Calculated properties

Task: estimate the r2SCAN meta-GGA result for PdAu₃Al (space group C2/m).
Answer: shear modulus 32.6 GPa, Young's modulus 91.0 GPa, Poisson ratio 0.40, density 14.7 g/cm³, hydrostatic bulk modulus 143 GPa and universal anisotropy index 0.74